Calculated properties

[G0W0@ωB97X-D3(BJ)//ωB97X-D3(BJ)] gaseous AsH2Br, name: bromoarsine (remark: not checked against measurements): EB of occupied level 6 (numbered from the HOMO, degenerate levels grouped) = 20.4 eV, EB of occupied level 7 (numbered from the HOMO, degenerate levels grouped) = 24.4 eV